Calculated properties

Formula  Space group  System  Functional  Shortest distance from S to the nearest S [Å]  Shortest distance from S to the nearest Ru [Å]  Shortest distance from Ru to the nearest Ru [Å]
Ru  P63/mmc  random substitution of ruthenium by sulfur, defect-to-lattice-site ratio 6.2:100  DFT (PBEsol)  3.13  2.27  2.54